Computed values

Within DD-PBE0 on HSE06 geometries, the nitrogen self-interstitial in boron nitride [F-43m, cubic] (charge 0, spin 1/2, about D2 symmetry, nucleus: B with 4 N at 1.56 to 1.59 Å, 2.84 Å from the atom with the most spin, mean of 4 alike) is found to have an isotropic hyperfine parameter a for ¹¹B of 0.64 MHz, a ¹¹B anisotropic hyperfine constant b (A∥ = a + 2b) of 0.82 MHz, a ¹¹B quadrupolar coupling constant C_Q of -0.11 MHz and a Voronoi atomic spin population ρ of 0.000 electrons.